Simulation summary

Within HISS+SOC, the (001) surface of BaAsF (space group Cmcm) (6.5 Å film) is found to have a calculated band-gap energy of 0.43 eV.
Within GGA-PBEsol, LaYTa2O8 (space group C2) is found to have a calculated band-gap energy of 3.91 eV.
Within HSE, the (001) surface of Ba4In2O (space group I41/amd) (7.6 Å film) is found to have a calculated band-gap energy of 0.00 eV.
ZnLaSn (space group I4/mmm) was studied in r²SCAN, where its calculated band-gap energy equals 0.00 eV.
LiCo2IO6 (space group R3) was studied in vdW-DF-cx, where its calculated band-gap energy equals 0.23 eV.
Within HSE03, the (100) surface of Rb2VF2Br4 (space group I4/mmm) (11.2 Å film) is found to have a calculated band-gap energy of 1.83 eV.
Within HSE, the KCaClBr2(100) surface (space group Cmcm) (thickness t = 8.4 Å) is found to have a calculated band-gap energy of 4.72 eV.
Within HSE12s, an ultrathin sheet of TiMnS4 (space group P2/m) (2 layers thick) is found to have a calculated band-gap energy of 0.00 eV.
The (010) surface of KHO (space group P21/c) (7.9 Å film) was studied in HSEsol, where its calculated band-gap energy equals 4.29 eV.
Ti3VPd8 (space group C2/m) was studied in r²SCAN, where its calculated band-gap energy equals 0.00 eV.
The (110) surface of Heusler TiPd2Al (space group Fm-3m) (6.6 Å film) was studied in GGA-PBEsol, where its calculated band-gap energy equals 0.00 eV.
The (110) surface of W8Mo (space group I4/mmm) (13.4 Å film) was studied in GGA-PBEsol, where its calculated band-gap energy equals 0.00 eV.